When Y4PtCu3 (Pmm2) is calculated with LDA, the N(E) within ~0.4 eV of EF is 0.778 states/eV per atom.

We ran GGA-PBEsol on FeCo2Ga4 (I4/mmm) (remark: doubtful: two programs disagree under PBEsol) and found that its N(E) within ~0.4 eV of EF is 0.528 states/eV per atom.